## Hf6Zn7 (space group R-3m, rhombohedral)
r2SCAN results
density: 11.30 g cm⁻³
energy above the convex hull of competing phases: -1 meV atom⁻¹
cohesive energy (E_coh): 3.98 eV atom⁻¹
DOS at the Fermi level: 0.49 per eV per atom

## TiMnFe4 (space group F-43m), (311) surface
r2SCAN results
E_surf: 2.28 J/m^2

## Hf5AgSn3 (space group P63/mcm)
r2SCAN+rVV10 results
formation energy per atom: -0.40 eV atom⁻¹

## BeGa2SiN4 (101) (space group I-42m, tetragonal)
r2SCAN results
E_surf: 2.67 J/m^2

## Sc4AgIn3 (space group P4/mmm, tetragonal)
r2SCAN results
remark: the magnetic order is undecided
highest magnetic moment on any atom: 0.35 μB
saturation magnetic polarisation Js: 0.00 T
absolute DOS spin polarization at EF: 0.00 %

## Sc4ZrN5 (001) (space group I4/mmm, tetragonal)
r2SCAN results
E_surf: 1.47 J/m^2

## Na5PS4F2 (space group Amm2, orthorhombic)
r2SCAN+rVV10 results
density: 2.22 g cm⁻³
energy above the convex hull of competing phases: 47 meV atom⁻¹
cohesive energy (E_coh): 3.59 eV atom⁻¹

## In2TeSe2 (space group R-3m, rhombohedral)
r2SCAN results
density: 6.05 g cm⁻³
energy above the convex hull of competing phases: 79 meV atom⁻¹
cohesive energy (E_coh): 2.96 eV atom⁻¹
DOS at the Fermi level: 0.16 per eV per atom